Simulation summary

- Co5Cu3 (space group Pmm2, No. 25): DFT (PBEsol) magnetic moment 1.0 μB/atom
- CdI2-type ZrSe2, at 0.5 GPa: HSE06+D3(BJ) V/N 23 Å³/atom
- Lu6In2N (space group Fm-3m, No. 225): PET-OMat-S (machine-learned potential) (remark: without LO-TO splitting) top zone-centre optical mode 371 cm^-1
- TaB3 (space group R-3m, No. 166): RPA@r²SCAN formation energy per atom -0.5 eV/atom
- hcp Kr, at 1.5 GPa: HSE06+D3 elastic stiffness coefficient c33 16.18 GPa, elastic stiffness coefficient c44 2.93 GPa, ν (Hill average) 0.330
- Co2Si3 (space group P-3m1, No. 164): PET-OMat-S (machine-learned potential) formation energy per atom -0.5 eV/atom
- InAl3P4 (space group P-4m2): GFN1-xTB (tight binding) V/N 23 Å³/atom
- Mg3S2Se (space group P63mc, No. 186): hybrid DFT (HSE06) calculated band-gap energy 3.9 eV
- ordered TaW0.5Mo0.5N2 (space group P3m1, No. 156), at 2 GPa: DFT-LDA V/N 10 Å³/atom
- ordered Mg0.5Zn0.5Se0.25Te0.75 (space group P-4m2, No. 115): AK13 me* 0.32 m_0
- ordered SnS0.8Se0.2 (space group I4/m, No. 87): PET-OMat-S (machine-learned potential) (remark: without LO-TO splitting) top zone-centre optical mode 185 cm^-1
- PbBeZn2Te4 (space group P3m1, No. 156): DFT-LDA calculated band-gap energy 0.3 eV